DFT results

- hydroxylated monoclinic ZrO2(-111), with 4.5 bridging OH per nm², O atom (bonded to H and C; donating an H bond to O) of intact adsorbed EtCOOH, coverage 0.75 per nm²: PBEsol ΔSCF on r2SCAN+rVV10 geometries (remark: not checked against measurements; at best metastable, as a reacted form is lower; a bond of the surface opens) core-level O 1s binding-energy shift (relative to O bonded to H and C in gaseous EtCOOH) -2.52 eV